## Ti2InSn in I4/mmm, #139
r2SCAN results
volume: 19 Å³ per atom

## W2O3 in R-3c, (01-12) surface
r2SCAN+U results
ionization potential: 4.2 eV

## ordered Cs0.5K0.5Se in Pmc2_1, #26
r2SCAN+rVV10 results
density: 4.15 g/cm³
energy above competing phases: 10 meV/atom
cohesive energy: 2.91 eV/atom

## Ti7N8 (10-11) surface in R3m, #160
r2SCAN results
surface energy: 1.3 J/m²

## Ge2As2S6ClF in Cm, #8
HSE06+D3 results
volume: 25 Å³ per atom

## KLu2CuSe4 in Cmcm, (131) surface
r2SCAN+rVV10 results
surface energy: 0.7 J/m²

## AgMg19Ge20N40 in P1
r2SCAN results
density: 4.54 g/cm³
energy above competing phases: 33 meV/atom
cohesive energy: 4.48 eV/atom

## Na3Er4CuPd24O32 in Imm2
HSE06 results
volume: 12 Å³ per atom

## ZnIn2SnN4 in Pmn21
r2SCAN results
shear modulus: 62 GPa
Young's modulus: 163 GPa

## Ba4N2I in R-3m
r2SCAN+rVV10 results
energy above competing phases: 8 meV/atom

## CuAlBPN4 in I-4, #82
r2SCAN results
volume: 9 Å³ per atom

## TlAgO2 in R-3m, #166
r2SCAN results
net moment: 0.0 μB per atom